Calculated properties

Formula; Symmetry; Case; Theory; Remark; Result
CuAlTeS; Cc; Mg_{Cu}; r2SCAN with HSE06 band edges; further charges may be stable; "ZPL energy for hole capture by the -1 charge state 2.04 eV; Franck–Condon relaxation energy on hole trapping by the -1 charge state 0.86 eV; average phonon energy for hole capture in charge state -1 27 meV; lower bound on the Huang–Rhys factor S for hole capture in charge state -1 31.2; classical activation energy for non-radiative capture of a hole by the defect with charge -1 0.41 eV; photoluminescence peak energy for radiative recombination of a valence-band hole with the defect in charge state -1 1.18 eV"
Sc2SeS2; Immm; H_{i}, at the allowed chemical potentials that minimize its formation energy; r2SCAN with HSE06 band edges; -; "ΔEf(q = +1) with the Fermi energy at the VBM -0.03 eV; ΔEf(q = -1) with the Fermi energy at the VBM 3.58 eV"
α-NaFeO2-type KBiS2; -; Bi_{K}; r2SCAN+rVV10 with HSE06 band edges; further charges may be stable; "charge-state transition level (2+/+) referenced to the VBM 2.12 eV; charge-state transition level (2+/+) under the CBM 0.02 eV; charge-state transition level (+/0) referenced to the VBM 2.13 eV; charge-state transition level (+/0) under the CBM 0.00 eV"
Sr3Fe2WO9; C2/m; (100) surface, ending in O over O, from the bulk band edges; HSE; -; ionization potential (IP) 6.41 eV
Ca5Si2O8(CO3); P21/c; Al_{Si}, Wyckoff position 4e at (0.44, 0.22, 0.37); r2SCAN with HSE06 band edges; further charges may be stable; "charge-state transition level (0/−) referenced to the VBM 1.66 eV; charge-state transition level (0/−) under the CBM 4.73 eV"
Ag2HgSiS4; I-42m; Si vacancy, in the growth that favours it most; r2SCAN with HSE06 band edges; -; "ΔEf(q = +4) with the Fermi energy at the VBM 1.50 eV; ΔEf(q = +3) with the Fermi energy at the VBM 0.91 eV; ΔEf(q = +2) with the Fermi energy at the VBM 0.63 eV; ΔEf(q = +1) with the Fermi energy at the VBM 1.73 eV; ΔEf(q = 0) with the Fermi energy at the VBM 2.08 eV; ΔEf(q = -1) with the Fermi energy at the VBM 3.14 eV"
Cu2ZnSiTe2S2; C2; Zn vacancy, in the growth that favours it most; r2SCAN with HSE06 band edges; -; "ΔEf(q = 0) with the Fermi energy at the VBM 1.69 eV; ΔEf(q = -1) with the Fermi energy at the VBM 1.75 eV; ΔEf(q = -2) with the Fermi energy at the VBM 2.12 eV"
GeAsSe; Pnna; Br on Se's site; r2SCAN+rVV10 with HSE06 band edges; further charges may be stable; "ZPL energy for hole capture by the -1 charge state 1.49 eV; Franck–Condon relaxation energy on hole trapping by the -1 charge state 0.26 eV; average phonon energy for hole capture in charge state -1 18 meV; classical activation energy for non-radiative capture of a hole by the defect with charge -1 1.47 eV; photoluminescence peak energy for radiative recombination of a valence-band hole with the defect in charge state -1 1.23 eV; free-to-bound emission linewidth at room temperature (hole capture in charge state -1) 0.28 eV"
MgBe2N2 (10-11) surface; P-3m1; outermost layer Be, subsurface N; r²SCAN; -; "depth of empty surface states below the conduction band minimum 1.66 eV; azimuthally averaged tensile surface stress 3.0 N/m"
Ti2.5Sc2.5Ge4; Pnma; random solid solution; r²SCAN; -; "heat of mixing 51.9 meV/atom; mixing enthalpy interaction parameter 0.374 eV per shared site; net spin moment ms 0.12 μ_B/atom; theoretical density 5.41 g/cm³; excess volume relative to Vegard's law 0.0 %"
C12H16AgBF4N4O2 (001) surface; P-4; outermost layer 2 H, subsurface 2 H, 2 C, 2 H (out of H2N2), C2O, 2 H, 2 C, 2 N (out of H2N2), 2 F and AgB, from the bulk band edges; r2SCAN+rVV10; -; electron affinity χ -1.24 eV
Ti2Ir2BiAs; Pm; C_{As}, on the 1a site, fractional coordinates 0.99, 0, 0.51; DD-RSH-CAM; -; "charge-state transition level (+/0) referenced to the VBM 0.12 eV; charge-state transition level (+/0) under the CBM 0.90 eV; charge-state transition level (0/−) referenced to the VBM 0.23 eV; charge-state transition level (0/−) under the CBM 0.79 eV"
Zn2WO4 (24-1) surface; C2/c; outermost layer a half-occupied layer of O, subsurface Zn, ZnWO2, a half-occupied layer of O and 2 O; r2SCAN+U; -; azimuthally averaged tensile surface stress 0.7 N/m
SrCo(SeO4)2 (10-14) surface; R-3; outermost layer O, subsurface O and O; r2SCAN+U; -; out-of-plane displacement of outer oxygen atoms (positive away from the slab centre) -0.11 Å
Al4B6O15; R3; B_{Al}, on the 3a site, fractional coordinates 0, 0, 0; DD-RSH-CAM; -; "charge-state transition level (+/0) referenced to the VBM 2.63 eV; charge-state transition level (+/0) under the CBM 7.81 eV; charge-state transition level (0/−) referenced to the VBM 7.87 eV; charge-state transition level (0/−) under the CBM 2.56 eV; charge-state transition level (−/2−) referenced to the VBM 8.99 eV; charge-state transition level (−/2−) under the CBM 1.45 eV"
HfZrO4; Pc; (H_{i} + W_{Hf}) complex, alloy in an ordered configuration; HSE; "some electrons of W_Hf–H_i(-5) may be the host's own; W_Hf–H_i(-5) may not be converged; the host may rearrange around W_Hf–H_i(-5)"; total spin moment for q = -5 0 μ_B